Task: estimate the DFT (r2SCAN) result for Ni₅Ag₃In₄ (P3m1) (under uniaxial strain of +3% in the [112̄0] direction) (remark: doubtful).
Answer: energy relative to the unstrained structure 1.223 meV/atom

Task: estimate the rMS-RPBEl result for V₂TiTa₂C₅ (R3m).
Answer: heat of formation -0.61 eV per atom